Computed values

According to DFT-HSE06, substitutional Bi on the Hg site in K2HgSnSe4 (space group I-42m) (1 of 4 replaced) (remark: doubtful: a missing or small moment may come from starting with too little spin, or none) has a theoretical energy of the lowest unoccupied state relative to the highest occupied state of 0.000 eV.
At the DFT-HSE06 level, a (001)-oriented film of Zr3NbBi (thickness ≈ 11 Å, indices referred to the ordered cell, As substituted for the outermost Bi) shows a theoretical bandgap energy of 0.00 eV.
At the DFT-r2SCAN level, the neutral N vacancy (site 6 of 6) in Hf6ZrCN6 (space group R3m) (42-atom simulation cell, with respect to the elemental phases) (remark: doubtful) shows a ΔEf of 3.48 eV.
According to PET-OMat-S (machine-learned potential), TiMoC (space group I4_1md) (remark: without LO-TO splitting) has a highest optical phonon frequency at Γ of 671 cm⁻¹.
According to DFT-r2SCAN, a (001)-oriented surface of Rh4InSe8 (space group F-43m) (slab thickness = 5.3 Å) has a density of electronic states g(E) within roughly 0.2 eV on either side of the Fermi level of 0.644 states/eV per atom.
At the DFT-r2SCAN level, a (11-20)-oriented surface of CdIn4P4Se (space group R3m) (slab thickness = 6.3 Å) shows an ionization potential of 5.47 eV.
At the HSEsol+SOC level, a (100)-oriented surface of CsRbOsO4 (space group I-4) (slab thickness = 13.2 Å) shows a theoretical lowest direct bandgap of 2.353 eV.
At the DFT-PBEsol level, P substituting for C (next to 6 Zr) in YZr3C2S2 (space group P3m1) (1 in 8) shows a density of electronic states g(E) within roughly 0.4 eV on either side of the Fermi level of 0.296 states/eV per atom.